Simulation summary

Within PBEsol on HSE06 geometries, a Si vacancy (charge -2; 2.9 Å into the Si from the interface; nearest its centre are Si at 1.3 Å, Si at 2.1 Å and Si at 2.1 Å) in a stack of Si(110) with an overlayer of SiO$_{2}$ (remark: atoms' shifts narrowly missed their lab check; one small model of the interface) is found to have an initial-state Si 2p BE shift due to the defect for the atom with the higher of 2 distinct values 3.9 Å from its center of -0.43 eV and an initial-state Si 2p XPS shift produced by the defect at a single atomic site 4.0 Å from its center of -0.68 eV.
Within rev-vdW-DF2, the reaction Ru(Me-amd)(CO)* → Ru(CO)* + Me-amd* on Ru(10-15) precovered with 11.8 O per nm² (1.35 nm² cell, Me-amd: N,N'-dimethylacetamidinate) (remark: the saddle has no imaginary mode on a rigid slab; the search may have missed a lower arrangement of the layer; DFT didn't follow the whole path) is found to have a d(Ru–N) at the transition state for the bond being cleaved of 2.98 Å, a net Bader charge of the adsorbate at the transition state of 0.69 e and a ZPE correction to E$_{a}$,fwd of 0.02 eV.
Within rev-vdW-DF2, the reaction Ni(CH2CHCH2)(Cp)* → Ni(CH2CHCH)(Cp)* + H* on Si-terminated NiSi2(111) precovered with 7.8 Cl per nm² (lateral cell area: 1.15 nm²) (remark: the surface itself rearranges; the layer rearranges into a higher form than its reference, and a lower one may exist) is found to have a d(C–H) at the transition state for the bond being cleaved of 1.46 Å, a ν‡ (magnitude of the imaginary frequency, fixed slab) of 773 1/cm, a net Bader charge of the adsorbate at the transition state of -0.31 e and a ZPE correction to E$_{a}$,fwd of -0.18 eV.
As on Ga's site with added H near the interface of Al2O3 on As-terminated In0.5Ga0.5As(001) (2.3 Å deep in In$_{0.5}$Ga$_{0.5}$As, interface 1, top As-terminated In$_{0.5}$Ga$_{0.5}$As(001)/Al$_{2}$O$_{3}$ interface) was studied in HSE06 hybrid DFT (remark: one site in one model; this method missed its lab check), where its isotropic As-75 hyperfine coupling constant of the atom with the largest spin density, charge state 0 equals 699.6 MHz.
Within HSE06 ΔSCF on r2SCAN geometries, an O atom (neighbours Zn at 1.99 Å (which has 4 O), Zn at 2.02 Å (4 O), Zn at 2.02 Å (4 O), In at 2.21 Å (5 O); 2.44 Å from the defect) at an O vacancy (charge +2; the missing O was bonded to 2 In and 2 Zn; nearest metals Zn at 2.0 Å, In at 2.4 Å, Zn at 2.6 Å, In at 2.9 Å and Zn at 3.3 Å) in amorphous oxide of In and Zn in the atomic ratio 1:5 (remark: not checked against measurements; a learned potential made the glass; without the cell's charged background, about 0.2 eV higher per unit of positive charge) is found to have an O 1s binding energy relative to the average for oxygen in the defect-free film of 0.25 eV.
SiH$_{3}$Cl(ads) → SiH$_{3}$(ads) + Cl(ads) on NbSi$_{2}$(10$\bar{1}$2) (Si termination, Br precoverage 6.5 nm⁻²) (lateral cell area: 1.53 nm²) was studied in r2SCAN+rVV10//rev-vdW-DF2 (remark: the same calculation in rev-vdW-DF2 missed its lab check on clean surfaces' barriers; the surface itself rearranges; only an estimate, as no saddle converged), where its reaction barrier measured from the adsorbed reactant equals 1.10 eV, its reverse reaction barrier with respect to separately adsorbed products equals 0.91 eV and its saddle-point energy with respect to the gaseous reactant equals 0.79 eV.
The reaction Si-O + CH3OH → Si-OCH3 + H-O of one molecule with one Si-O bond in borophosphosilicate glass (Si$_{28}$B$_{6}$P$_{4}$O$_{75}$, B:P:Si = 3:2:14) (one typical bond, r = 1.6 Å, θ(Si–O–Si) = 138°, nearest neighbors of attacked Si: 4 O, of leaving O: 2 Si) was studied in r2SCAN on r2SCAN+rVV10 geometries (remark: barely checked against measurements; the glass is a bond-switching model; probably about 0.2 eV too low, to judge by coupled cluster on molecules; a higher saddle may lie on the way), where its transition state energy E$_{TS}$ (referenced to the free gas and pristine glass) equals 2.12 eV and its E$_{a}$ (from the molecule's lowest state next to the bond) equals 1.62 eV.
Within HSE06 ΔSCF on r2SCAN+rVV10 geometries, an N atom (in C12H33HfN4; bonded to 2 C and Hf; N-C 1.47 Å, N-Hf 2.11 Å) of reacted Hf(NEtMe)4 (turned into C12H33HfN4 (with H from the slab, on O)) on hydroxyl-terminated bixbyite In$_{2}$O$_{3}$(111) with 3.4 bridging OH groups per square nanometer (surface coverage 0.56 nm⁻²) (remark: not checked against measurements; other products may be lower) is found to have a ΔBE(N 1s) relative to N bonded to 2 C and 1 Hf in Hf(NEtMe)4(g) of -0.17 eV.
Vacancy-assisted beryllium migration in WSi$_{2}$ (space group I4/mmm) (replacing silicon, with a silicon-site vacancy as its partner) was studied in optB86b-vdW on r2SCAN geometries (remark: the same calculation in r2SCAN missed its lab check; may not be converged with the cell's size), where its activation energy of diffusion at a fixed vacancy concentration equals 0.99 eV.
An O atom (bonded to 3 Ga at 1.83 to 2.02 Å) in a-InGaZnO (In:Ga:Zn = 1:4:1) (quenched structure 8, no defects) was studied in HSE06 on r2SCAN geometries (remark: such values missed their lab check; a learned potential made the glass), where its ¹⁷O NMR quadrupolar coupling parameter C_Q equals 5.04 MHz.
Within PBEsol on rescaled r2SCAN geometries, a free-standing 1.88 nm thick (112) film of Al3Hf (space group I4/mmm) (D022 structure, 8 atomic layers, 300 K, current along [11-1]) (remark: not checked against measurements) is found to have a ballistic conductance per unit width at E − E$_{F}$ = -0.2 eV of 8.96 G₀/nm, a ballistic conductance per unit width at E − E$_{F}$ = -0.1 eV of 8.31 G₀/nm, a ballistic conductance per unit width at E − E$_{F}$ = +0.1 eV of 8.66 G₀/nm and a ballistic conductance per unit width at E − E$_{F}$ = +0.2 eV of 8.15 G₀/nm.
an extra Tl atom in fluorosilicate glass (SiOF) with 7% F (charge +1, Fermi level at mid-gap, mean over cells' lowest sites) was studied in r2SCAN+rVV10 on r2SCAN geometries (remark: not checked against measurements; the glass is a bond-switching model), where its solution energy with respect to elemental bulk Tl equals -0.35 eV and its solution energy relative to a free thallium atom equals -2.71 eV.
MnP-type NiSi with W substituted on Ni sites at the (011) twin boundary (solute coverage of one atom per 0.66 nm²) was studied in r2SCAN meta-GGA (remark: not checked against measurements), where its change in ideal work of separation per segregant atom, Rice-Wang thermodynamic model, segregant at its most favourable site on either fracture surface (negative if embrittling) equals -0.09 eV, its change in ideal work of separation per area, solute in its most stable free-surface site on either side equals -0.02 J/m2 and its E(solute at its most stable site on either fracture surface) − E(solute substituted in bulk NiSi) equals -0.25 eV.
gaseous AsClBr (name: bromochloroarsenic) was studied in binary-encounter-Bethe (BEB) theory on G0W0 levels//ωB97X-D3(BJ) (remark: not checked against measurements), where its total electron-impact ionization cross section at 70 eV equals 11.7 Å², its total electron-impact ionization cross section at 100 eV equals 10.9 Å², its total electron-impact ionization cross section at 200 eV equals 8.08 Å², its total electron-impact ionization cross section at 500 eV equals 4.49 Å² and its total electron-impact ionization cross section at 1000 eV equals 2.66 Å².
an Sr atom inserted into amorphous SiBCN containing 8% H (in charge state +2, E$_{F}$ = (E$_{VBM}$ + E$_{CBM}$)/2, averaged over the most favourable site per cell) was studied in r2SCAN+rVV10 on r2SCAN geometries (remark: not checked against measurements; the glass is a bond-switching model; the guest binds to a flaw of the glass in some cells; the glass settled further in some cells), where its solution energy with respect to elemental bulk Sr equals -1.98 eV and its solution energy relative to a free strontium atom equals -3.95 eV.
Zn$_{\mathrm{La}}$ in hexagonal La$_{2}$O$_{3}$ (space group P$\bar{3}$m1) (charge 0, spin 1/2, about Cs symmetry, nucleus: La with 7 O at 2.34 to 2.79 Å, 2.75 Å from the atom with the most spin, mean of 2 alike) was studied in HSE06 hybrid DFT (remark: a lower, rearranged state exists; the isotropic part lacks core polarization), where its lanthanum-139 principal hyperfine constant closest to zero equals -12.8 MHz, its intermediate-magnitude principal value of the ¹³⁹La hyperfine tensor equals -14.2 MHz and its eigenvalue of the ¹³⁹La hyperfine interaction tensor with the largest absolute value equals -16.7 MHz.
Within HSE06-D3(BJ)//r2SCAN+rVV10, the reaction GeH2* → GeH* + H* (decomposition of an adsorbed fragment; the group's H moves to a surface Si atom that is two bonds from its site) bridging the two atoms of one dimer (Si and Si) on Si$_{0.5}$Ge$_{0.5}$(001)-(2×1) at the Si in-plane lattice parameter (ε = −2.0%), otherwise clean (lateral cell area of 2.36 nm²) (remark: r2SCAN+rVV10 missed its lab check on barriers; one random arrangement of the alloy; the path was followed in a higher electronic state) is found to have an E$_{act}$ of 0.88 eV.
Within r2SCAN meta-GGA, an O vacancy near the interface of SiO2 on relaxed Si0.25Ge0.75(001) (3.1 Å into the amorphous SiO2 from interface 1, at a site bonded to 2 Si) (remark: one site in one model; one charge is only metastable; not converged with the cell's size; the same calculation in HSE06 missed its lab check) is found to have a thermodynamic charge-state transition energy (+2/+1) from the valence band top of Si$_{0.25}$Ge$_{0.75}$ of -0.99 eV, a thermodynamic charge-state transition energy (+2/0) from the valence band top of Si$_{0.25}$Ge$_{0.75}$ of -1.89 eV and a thermodynamic charge-state transition energy (+1/0) from the valence band top of Si$_{0.25}$Ge$_{0.75}$ of -2.78 eV.
A nearest-neighbor Mg$_{\mathrm{Hf}}$–Cu$_{\mathrm{i}}$ pair in monoclinic HfO$_{2}$ (charge +1, atom: O with 1 Cu at 1.82 Å, 2 Hf at 2.16 to 2.23 Å and 1 Mg at 2.24 Å, 1.8 Å from the defect) was studied in r2SCAN ΔSCF (remark: such values missed their lab check), where its initial-state O 1s binding-energy shift with respect to the corresponding site in the pristine crystal equals 1.23 eV.
An O atom (bonded to 2 In, 1 Ga and 1 Zn; 2.98 Å from the defect) at an O vacancy holding two H (charge 0; as one H on metal and a hydroxyl; the missing O was bonded to 3 In; nearest metals In at 2.0 Å, In at 2.2 Å, In at 2.3 Å, Zn at 3.0 Å and In at 3.2 Å) in amorphous-phase InGaZnO$_{4}$ was studied in LAK on r2SCAN geometries (remark: such values missed their lab check; a learned potential made the glass; includes a lasting rearrangement of the glass), where its ¹⁷O NMR quadrupolar coupling parameter C_Q equals -1.53 MHz.
The etch reaction BaF2(s) + HCl(g) → BaFCl(g) + HF(g) of bulk BaF2 (space group Fm-3m) was studied in HSE06-D3(BJ)//r2SCAN+rVV10 (remark: only r2SCAN+rVV10 has a lab check's verdict), where its overall ΔE per removed atom equals 3.67 eV.
The reaction In-O-H* + TiCl4 → In-O-TiCl3* + HCl (next cycle's ligand exchange; following O-H* + InMe3 → O-InMe2* + CH4 and then O-InMe2* + H2O → O-InMe(OH)* + CH4 and then O-InMe(OH)* + H2O → O-In(OH)2* + CH4; the grafted In is bonded to one O and one OH of the surface) on α-cristobalite SiO$_{2}$(101) surface with 4.9 single silanol groups/nm² (lateral cell size 1.63 nm²) was studied in r2SCAN+rVV10 (remark: other bonds change too; the starting surface has a lower form), where its ZPVE correction to ΔE‡ referenced to the adsorbed reactants equals -0.13 eV, its ZPE correction to the TS energy (relative to separated reactants) equals -0.09 eV and its reaction zero-point energy change ΔZPE (infinitely separated reactants to infinitely separated products) equals -0.10 eV.
a polar tetragonal (P4mm) BaTiO$_{3}$(001) slab between the (001) faces of two short-circuited platinum electrodes (17 cation planes thick, ending in BaO, fcc Pt strained to fit the film, abrupt single-domain model, with Sr in place of all the outermost cations at its top interface, polarized away from the top interface, at the interface that the polarization points toward) was studied in r2SCAN+rVV10 (remark: not checked against measurements), where its number of contacts per unit area between film Ba and electrode Pt atoms equals 31.8 per nm², its d$_{min}$(Ba_film–Pt_electrode) equals 3.17 Å and its interatomic distance averaged over Ba(film)···Pt(electrode) contacts equals 4.00 Å.
gaseous SbH2(SiMe3) (name: dihydrido(trimethylsilyl)antimony) was studied in binary-encounter-Bethe (BEB) theory on Hartree-Fock orbitals with an ωB97M-V threshold (remark: this method missed its lab check), where its peak electron-impact total ionization cross section (TICS) equals 17.6 Å².
The ligand transfer Cl* + CF3COOH → CF3COO* + HCl, which hands CF3COO to a top Co atom (originally bonded to 5 Cl) on CoCl$_{2}$(10$\bar{1}$4) (A = 1.49 nm² per surface cell) was studied in r2SCAN+rVV10 (remark: this method missed its lab check on barriers; a lower path may exist), where its activation energy from the adsorbed state equals 0.86 eV, its energy of the transition state relative to the isolated reactants equals -0.02 eV, its E$_{TS}$ − E$_{products}$(ads) equals 0.08 eV and its overall activation barrier including product desorption (maximum energy increase from any state to a subsequent one) equals 1.13 eV.
the decomposition of ScI$_{3}$* to ScI$_{2}$* + I* over Al/Sc-terminated Al$_{3}$Sc(111) in the presence of coadsorbed C$_{2}$H$_{5}$ (5.2 nm⁻²) (lateral cell area: 1.16 nm²) was studied in optB88-vdW//rev-vdW-DF2 (remark: the same calculation in rev-vdW-DF2 missed its lab check on clean surfaces' barriers; the layer rearranges into a higher form than its reference, and a lower one may exist; getting through the layer probably has a higher barrier; only an estimate, as no saddle converged; it binds differently on the clean surface), where its E$_{TS}$(covered) − E$_{TS}$(clean), both relative to the gas phase equals 2.59 eV.
S on Si's site next to Sb on Si's site in diamond cubic Si (space group Fd-3m) (net spin 0 μB at charge +1 and 1 μB at charge 0) was studied in DD-r2SCAN (remark: it has rearranged away from the named sites; such barriers missed their lab check, and real ones can be far lower), where its Marcus barrier for electron capture in charge state +1 equals 0.08 eV.
Within DFT (PBEsol), the Cu solute atom at the (111) surface of Ir (space group Fm$\bar{3}$m) (unreconstructed stepped (332) surface, 12.5 Å wide terraces, close-packed B steps with triangular microfacets, one first-layer Ir at the step bottom replaced by Cu every 8.1 Å along the step) (remark: converged only to about 0.04 eV) is found to have a change in work function (Φ − Φ$_{clean}$) of -0.08 eV.
A nearest-neighbor Sn$_{\mathrm{Ga}}$–H$_{\mathrm{i}}$ pair in ZB GaAs (charge +1, spin 1/2, about C3v symmetry, nucleus: As with 4 Ga at 2.45 Å, 6.22 Å from the atom with the most spin, mean of 3 alike) was studied in PBEsol on HSE06 geometries (remark: this charge is never the stable one), where its eQV_zz/h at the ⁷⁵As nucleus equals 6.38 MHz and its atomic spin population (Voronoi partitioning) equals 0.020 electrons.
Within r2SCAN+rVV10//rev-vdW-DF2, the reaction CH3NH2* → CH3* + NH2* on Mo/Si-terminated tetragonal MoSi2(110) (remark: not checked against measurements) is found to have a reaction energy relative to isolated adsorbed species, without coadsorbate interactions of -0.19 eV.
Within LAK on r2SCAN geometries, an O atom (bonded to 2 In and 1 Ga; 3.68 Å from the defect) at an O vacancy with one H 3.0 Å away (charge +1; as H on metal; the missing O was bonded to 2 In and 2 Ga; the metals nearest to the vacant site are In at 2.2 Å, Ga at 2.4 Å, Ga at 2.4 Å, In at 2.8 Å and Ga at 3.4 Å) in amorphous oxide of In and Ga in the atomic ratio 1:1 (remark: such values missed their lab check; a learned potential made the glass) is found to have a ¹⁷O NMR quadrupolar coupling parameter C_Q of 4.33 MHz.
Within optB88-vdW//rev-vdW-DF2, the reaction MoH2(EtCp)2* → MoH2(EtCp)* + (EtCp)* on Mo(110) (remark: the same calculation in rev-vdW-DF2 missed its lab check; an adsorbate's ring lies on the surface, and has nearly left its metal; it probably has a faster way to split) is found to have a reaction barrier measured from the adsorbed reactant of 0.28 eV.